Calculated properties

gallium monophosphide (space group F-43m), Li interstitial at the Ga-core Lomer dislocation, Burgers vector 1/2⟨110⟩, line along ⟨110⟩, glide plane (001), core structure: 5/7 ring, one defect per 15.4 Å of line by DFT (r2SCAN) (remark: the crystal between the cell's cores is strongly sheared) => nearest-neighbor distance of Li in bulk, q = +1 2.39 Å, q_Löwdin(Li), bulk, defect charge +1 0.77 e
gallium mononitride (space group P63mc), interstitial lithium at an undissociated basal-plane screw dislocation, Burgers vector 1/3⟨11-20⟩, line along ⟨11-20⟩, core structure: shuffle set, in the middle of a six-membered ring, one defect per 12.7 Å of line by DFT (r2SCAN) => dNN(Li) at the dislocation core, q = +1 1.94 Å, Löwdin Q(Li), core site, charge state +1 0.82 e, lowest-energy site to core center distance (q = +1) 3.3 Å, excess Voronoi volume, in the undecorated dislocation core, of the lowest-energy site for defect charge +1 0.9 %